{"compound": "ZB GaAs", "system": "C_As–Va_As, charge -1, spin 1/2, about C1 symmetry, nucleus: Ga with 4 As at 2.45 to 2.46 Å, 4.14 Å from the atom with the most spin", "method": "r²SCAN on HSE06 geometries", "remark": "this charge is never the stable one", "net spin on the atom (in its Voronoi cell) [electrons]": 0.027}
{"compound": "rock salt-type Al0.75Sc0.25N:Ca,Si (4.17% Ca, 4.17% Si, relative to all cations)", "system": "zero pressure, one Al32Sc12Si2Ca2N48 SQS", "method": "HSE06 on r²SCAN+rVV10 geometries", "remark": "this method missed its lab check", "calculated band gap (counting any defect levels) [eV]": 2.58}
{"compound": "second saddle point for aqueous scission of the Ti-O bond in TiF3-OSi(OH)3 by HF (Ti silicate cluster model)", "system": "3 further explicit waters, etchant at 1 mol/L, a path on which the metal first binds the new group; at this point: H transfer", "method": "B3LYP-D4/C-PCM", "Ti-O distance (bond to the leaving group) [Å]": 2.039, "magnitude of the imaginary frequency [cm-1]": 465}
{"compound": "Ir", "space_group": "#225", "system": "randomly distributed Zn_Ir substitutional defects, 5.8 for every 100 atomic sites of the perfect crystal", "method": "r²SCAN on PBEsol geometries", "density of states at the Fermi level [states/(eV atom)]": 0.84}
{"compound": "isolated slab with 5 metal-atom layers built from bulk ferroelectric Pca21 Hf0.5Zr0.5O2 in the (111) orientation", "system": "polar axis c, Hf and Zr in alternate planes, with 1 × (O replaced by N on the positive face and H⁺ added on the negative face) per 45 Å² cell", "method": "r²SCAN+rVV10", "remark": "not checked against measurements", "change from the bulk in the spacing between cation layers 1 and 2 (counted from the polarization's positive face) [%]": -1.0, "change from the bulk in the spacing between cation layers 2 and 3 (counted from the polarization's positive face) [%]": 0.1, "change from the bulk in the spacing between cation layers 3 and 4 (counted from the polarization's positive face) [%]": 0.2}
{"compound": "Co at the Σ3 (112)[1-10] symmetric tilt grain boundary in fcc Rh", "system": "1.41 solute atoms per nm²", "method": "RPBE", "remark": "the same calculation in r2SCAN missed its lab check", "segregation energy from its most stable site in bulk Rh (negative if bound) (most stable site) [eV]": -0.11}
{"compound": "otherwise H-terminated Si(001)-2×1", "system": "band of the Si-B stretch of BH2 bonded to Ge and Si (one mode per cell) at the reacting site after the step BH3(g) → BH2* + H* (at the two atoms of one dimer (bare Si and bare Ge)), lateral cell size 2.4 nm²", "method": "r²SCAN+rVV10", "remark": "other bonds also changed, which the equation doesn't show; the product may have lower forms", "mean length of the stretching bonds [Å]": 2.082, "Cartesian force constant between the bond's two atoms (along the bond) [eV/Å²]": 5.3}
{"compound": "Zn2SnO4", "space_group": "P4122", "system": "interstitial Ti", "method": "HSE06", "remark": "a lower state may be missing; the guest may have taken a host atom's site; this method missed its lab check on levels", "zero phonon line (hole capture at charge +3) [eV]": 2.26, "relaxation energy (hole capture at charge +3) [eV]": 1.02, "mean phonon energy (hole capture at charge +3) [meV]": 69, "lower bound on the Huang Rhys factor (hole capture at charge +3)": 14.8, "classical barrier to nonradiative capture (hole capture at charge +3) [eV]": 0.37, "emission peak if radiative (hole capture at charge +3) [eV]": 1.24}
{"compound": "fluorinated (-111)-oriented slab of monoclinic HfO2 with 18.3 × 10¹⁴ fluorine atoms per cm²", "system": "ligand transfer F* + Al(CH3)3 → CH3* + AlF(CH3)2, which hands CH3 to a top Hf atom (originally bonded to 5 F and 3 O), lateral cell area of 1.31 nm²", "method": "RPBE//r²SCAN+rVV10", "remark": "r2SCAN+rVV10 missed its lab check on barriers; a higher saddle may lie on the way; a more strongly bound state lies off this path; the starting site has a lower form; the surface is metastable, as it has a lower form", "overall barrier (largest rise from any state to a later one, desorption included) [eV]": 1.17}
{"compound": "reaction Al(CH3)2ClI* + Cu* → Al(CH3)ClI* + Cu(CH3)* on Al/Cu-terminated η2-CuAl(001) (axes b < c < a)", "method": "RPBE//rev-vdW-DF2", "remark": "this method puts whole depositions too far uphill", "reaction energy (each species adsorbed separately) [eV]": -0.53}
{"compound": "Co", "space_group": "P63/mmc", "system": "under a constant hydrostatic pressure of 4 GPa, in shear on (0001) along [1-100], other stresses relaxed, stress and strain counted from the hydrostatic state", "method": "PBEsol", "remark": "not checked against measurements", "ideal shear strength (first peak of the true stress) [GPa]": 8.37, "engineering shear strain at the peak stress [%]": 9.5}
{"compound": "gaseous NbF5", "system": "name: niobium pentafluoride", "method": "binary-encounter-Bethe (BEB) theory on G0W0 levels//ωB97X-D3(BJ)", "remark": "not checked against measurements", "peak total electron-impact ionization cross section [Å²]": 9.51, "electron energy at the peak of the ionization cross section [eV]": 118}
{"compound": "polar orthorhombic (Pca21) Hf0.5Zr0.5O2 with Pr on 6.25% of the cation sites and compensating vacancies on 1.56% of the O sites", "system": "stress-free, one quasi-random Hf15Zr15Pr2O63 cell, uniform polarization reversal with the polar and spacer layers swapping roles", "method": "LDA", "remark": "not checked against measurements", "energy of the reversed state relative to the start, with the dopants left in place [meV per formula unit]": 25.7, "spontaneous polarization (half the charge switched along c) [μC/cm²]": 49.9}
{"compound": "amorphous In-Ga-O with In:Ga = 1:2", "system": "O atom (neighbours Ga at 1.79 Å (which has 4 O), Ga at 1.87 Å (4 O), Ga at 2.08 Å (5 O)), defect-free, melt-quenched sample 4", "method": "r2SCAN", "remark": "not checked against measurements; a learned potential made the glass", "initial-state O 1s binding-energy shift (relative to its element's mean in the defect-free film) [eV]": -0.64}
{"compound": "a 2-atom Co cluster on α-cristobalite SiO2(101) with 4.9 Si-H per nm²", "system": "unreacted with the surface", "method": "HSE06+D3(BJ)//r²SCAN+rVV10", "remark": "the same calculation in r2SCAN+rVV10 missed its lab check; rests on an intact structure that is metastable against reacting with the surface; the flat form may be barely stable, or a saddle", "energy of the heaped or upright form less the flat-lying form [eV]": 0.16}
{"compound": "initially bare Ru(0001), after adding 15.9 O per nm²", "system": "one impact of a neutral 25 eV Ar atom, incident along the normal, on a line that passes 0.79 Å from O 1.2 Å above the top and 0.77 Å from Ru at the top, slab at 0 K, depths below the host's highest atom, negative above it", "method": "r²SCAN molecular dynamics", "remark": "one trajectory, not a mean", "distance from the projectile to its nearest atom (at 56.9 fs) [Å]": 2.52, "distance from the projectile to its nearest atom (at 71.9 fs) [Å]": 2.77, "distance from the projectile to its nearest atom (at 86.9 fs) [Å]": 3.21, "distance from the projectile to its nearest atom (at 101.7 fs) [Å]": 3.81}